When vanadium pentoxide (No. 129) is calculated with r2SCAN+rVV10, the incompressibility is 63 GPa. When V2O5 (Pmmn) is measured, the bulk modulus is 50 GPa.

We ran HSE06 on CuSbTeS (No. 156) and found that its computed direct gap E$_{g}$^dir is 1.37 eV, its computed E$_{gap}$ with SO coupling is 0.96 eV, its density ρ is 5.80 g/cm3 and its E$_{hull}$ (compound itself excluded from the hull) is 66 meV/atom.

When PbPtS (P213) is calculated with r2SCAN, the atomic volume is 21 Å^3/atom.

When the (001) surface plane of MnRuSn (No. 62) is calculated with r2SCAN, the work function φ is 4.9 eV.

When Na$_{3}$SbTe$_{3}$ (No. 198) is calculated with r2SCAN+rVV10, the net spin moment is 0.0 μB/atom.

We ran r2SCAN on the (331) surface plane of Heusler Co$_{2}$MnGe and found that its work function φ is 4.3 eV.

We ran r2SCAN+U on crednerite CuMnO$_{2}$ and found that its density ρ is 5.40 g/cm3 and its E$_{hull}$ (compound itself excluded from the hull) is -17 meV/atom. When it is measured, the density is 5.34 g/cm³ (crednerite).

When calcium-ferrite-type CaGa$_{2}$O$_{4}$ (No. 62) is calculated with HSE06, the computed direct gap E$_{g}$^dir is 5.18 eV and the computed E$_{gap}$ with SO coupling is 5.08 eV.